Simulation summary

| Formula | Symmetry | System | Functional | Remark | Indium-115 isotropic HFC constant [MHz] | b(¹¹⁵In) (A∥ = a + 2b) [MHz] |
|---|---|---|---|---|---|---|
| bixbyite In2O3 | Ia-3 | Os on In's site, charge +3, spin 1, on the In site with 6 O at a mean 2.19 Å, about C2 symmetry, nucleus: In with 6 O at 2.08 to 2.43 Å, 3.43 Å from the atom with the most spin, mean of 2 alike | DD-PBE0 on HSE06 geometries | the isotropic part lacks core polarization | 27.8 | 1.54 |